First-principles data

Formula  Space group  System  measured  Method  Remark  Result
monoclinic ordered Mg0.375Cd0.5Hg0.125Se  Pm  -  -  HSE06@PBE  -  calculated band gap Eg 1.78 eV
tetragonal Sr2TiNbO6  P4/mmm  strained +0.75% in shear between [110] and [001]  -  DFT-PBEsol  -  mean NN distance 2.137 Å; minimum distance from Sr to its nearest neighbors 2.791 Å; maximum first-shell bond length around strontium 2.812 Å
Hg7SeSTe5  Cm  +1.5% biaxial strain in the (001) plane  -  PET-OMAD-S (machine-learned potential)  -  mean atomic volume 32.8 Å^3/atom
SnSi3C4  P-43m  -3.6% uniaxial strain along [111], other dimensions held  -  DFT (LDA)  -  lowest zone-centre optic mode frequency (negative when imaginary) 222.2 cm-1; average electronic part of the relative permittivity 7.815; long-wavelength index of refraction (isotropic average) 2.796
tetragonal Rb2HI  P4/mmm  under an applied pressure of 1 GPa  -  PBE0@PBE  -  calculated lowest direct bandgap 4.993 eV
hexagonal Na3Bi  P63/mmc  -  -  DFT-PBEsol  -  mean atomic volume 29.0 Å^3/atom
ZrWAlC  P-3m1  P3m1 order with 17% unlike pairs  -  DFT-r2SCAN  -  formation energy from the elements -0.40 eV/atom
orthorhombic WTiO4  Cmmm  (010) plane strained biaxially by -1%  -  DFT-PBE  -  DOS at the Fermi level 0.612 states/eV per atom; strain energy 4.298 meV atom⁻¹; average of the two in-plane principal stresses (tension taken as positive) -6.390 GPa
tetragonal BaTiO3  -  under an applied pressure of 7.5 GPa  -  PET-OMat-S (machine-learned potential)  -  lowest zone-centre optic mode frequency (negative when imaginary) -110.9 cm-1
zincblende AlP  -  -  zone-centre TO phonon 439.4 cm⁻¹ (zincblende, single crystal)  PBEsol+D3  without LO-TO splitting  ω_max(Γ) 450 cm-1
orthorhombic ZrGeSi2O8  Cmm2  -  -  DFT-r2SCAN  -  hole effective mass (harmonic mean over directions) 1.755 m_e
In2AlAs3  Imm2  -  -  DFT-PBEsol  without LO-TO splitting  ω_max(Γ) 338 cm-1